LC-ωPBE-D3(BJ)/SMD//B3LYP-D4 run on aqueous cleavage of the P-O bond of PO(OH)2-OSi(OH)3 (a cluster model of phosphosilicate glass) by HF with H3O⁺, 1 M pre-complexed etchant, +3 explicit H2O, associative route (remark: this method missed its lab check) finished: G_rel of the product complex (25 °C, reference: infinitely separated reactants) = 6.8 kJ/mol
r2SCAN-D4/SMD//B3LYP-D4 run on Si–N bond scission by N(CH3)4⁺/OH⁻ in water for the SiF3-NHSiH3 cluster model of silicon nitride, 1 M pre-complexed etchant, +3 explicit H2O, associative route (remark: this method missed its lab check) finished: G_rel of the product complex (25 °C, reference: infinitely separated reactants) = -99.7 kJ/mol
ωB97M-V/C-PCM//B3LYP-D4 run on Si–Si bond cleavage by aqueous F⁻ at the (100)-like SiHF-Si edge site of the H-terminated Si10 cage cluster, 3 added explicit waters, c(etchant) = 1 mol/L, along the associative path (remark: this method missed its lab check) finished: G_rel of the product complex (25 °C, reference: infinitely separated reactants) = -87.5 kJ/mol
ωB97M-V/SMD//B3LYP-D4 run on cleavage of the Si(OH)-Si bond beneath the dimer of the H-capped Si9 cage model of Si(100) by HF2⁻ in water, 3 added explicit waters, c(etchant) = 1 mol/L, along the associative path (remark: this method missed its lab check) finished: G_rel of the product complex (25 °C, reference: infinitely separated reactants) = -73.6 kJ/mol
LC-ωPBE-D3(BJ)/SMD//B3LYP-D4 run on Si–N bond scission by NH4⁺/HF2⁻ in water for the Si(NH2)2(OH)-NHSiH3 cluster model of silicon nitride, 1 M pre-complexed etchant, +3 explicit H2O, associative route (remark: this method missed its lab check) finished: G_rel of the product complex (25 °C, reference: infinitely separated reactants) = -47.4 kJ/mol
PBE0-D3(BJ)/SMD//B3LYP-D4 run on two-HF pathway for Si–O cleavage in the Si(OH)2F-OSiH3 model of SiO2 in aqueous solution, 1 M pre-complexed etchant, +3 explicit H2O, associative route (remark: this method missed its lab check) finished: G_rel of the product complex (25 °C, reference: infinitely separated reactants) = 7.3 kJ/mol
ωB97M-V/C-PCM//B3LYP-D4 run on NH2O⁻-induced splitting of the Si–N bond of the water-solvated silicon nitride cluster Si(NHSiH3)2(OH)-NHSiH3, 3 added explicit waters, c(etchant) = 1 mol/L, along the associative path (remark: this method missed its lab check) finished: G_rel of the product complex (25 °C, reference: infinitely separated reactants) = -26.5 kJ/mol
r2SCAN-D4/SMD//B3LYP-D4 run on H3PO4-assisted hydrolysis of the Si–N bond in the SiCN cluster model Si(NH2)3-N(CH3)2 in aqueous solution, 3 added explicit waters, c(etchant) = 1 mol/L, along the associative path (remark: this method missed its lab check) finished: G_rel of the product complex (25 °C, reference: infinitely separated reactants) = -166.4 kJ/mol
PBE0-D3(BJ)/SMD//B3LYP-D4 run on Si-H bond cleavage in Si(OSiH3)3-H (cluster model of Si native oxide) by aqueous H2F3⁻, 3 added explicit waters, c(etchant) = 1 mol/L, along the associative path (remark: this method missed its lab check) finished: G_rel of the product complex (25 °C, reference: infinitely separated reactants) = -58.6 kJ/mol
r2SCAN-D4/SMD//B3LYP-D4 run on cleavage of the Si–O bond in the Ti silicate model cluster Si(OH)3-OTi(OH)3 by aqueous HF, 3 added explicit waters, c(etchant) = 1 mol/L, along the associative path (remark: this method missed its lab check; includes the metal's uptake of water; the metal may hold too few waters; forms with a further bridge, which can be much lower, were left out) finished: G_rel of the product complex (25 °C, reference: infinitely separated reactants) = -1.6 kJ/mol
ωB97M-V/SMD//B3LYP-D4 run on aqueous cleavage of the Si-N bond of SiCl(OH)2-NHSiH3 (a cluster model of nitride with leftover Cl) by H3PO4, 3 added explicit waters, c(etchant) = 1 mol/L, along the associative path (remark: this method missed its lab check) finished: G_rel of the product complex (25 °C, reference: infinitely separated reactants) = -28.6 kJ/mol
r2SCAN-D4/SMD//B3LYP-D4 run on aqueous-phase oxidation of SiHF2-SiH3 (a model cluster for silicon) by HO2⁻ at the Si-Si bond, with 3 extra water molecules treated explicitly, 1 mol L⁻¹ etchant, oxidation via a multistep mechanism (remark: this method missed its lab check) finished: G_rel of the product complex (25 °C, reference: infinitely separated reactants) = -591.6 kJ/mol
ωB97M-V/C-PCM//B3LYP-D4 run on the aqueous cleavage of the Si-N bond of Si(OH)3-N(SiH3)2 (a cluster model of silicon nitride) by H2F3⁻, 3 further explicit waters, etchant at 1 mol/L, associative path (remark: this method missed its lab check) finished: G_rel of the product complex (25 °C, reference: infinitely separated reactants) = -18.2 kJ/mol
r2SCAN-D4/SMD//B3LYP-D4 run on HF-mediated In–O bond scission in [In(OH)3–OSi(OH)3]⁻ (In silicate cluster model) in water, 3 extra explicit H2O, [etchant] = 1 M, incoming ligand coordinates to the metal first (remark: this method missed its lab check; includes the metal's uptake of water; the metal may hold too few waters; forms with a further bridge, which can be much lower, were left out) finished: G_rel of the product complex (25 °C, reference: infinitely separated reactants) = -19.6 kJ/mol
LC-ωPBE-D3(BJ)/SMD//B3LYP-D4 run on the aqueous cleavage of the Si-N bond of SiF3-N(SiH3)2 (a cluster model of silicon nitride) by HF with H3O⁺, 3 further explicit waters, etchant at 1 mol/L, its parts already together, associative path (remark: this method missed its lab check) finished: G_rel of the product complex (25 °C, reference: infinitely separated reactants) = -34.1 kJ/mol
r2SCAN-D4/SMD//B3LYP-D4 run on the aqueous cleavage of the Si-Si bond of Si(OH)3-SiH3 (a cluster model of silicon) by NH3, 3 further explicit waters, etchant at 1 mol/L, associative path (remark: this method missed its lab check) finished: G_rel of the product complex (25 °C, reference: infinitely separated reactants) = -62.4 kJ/mol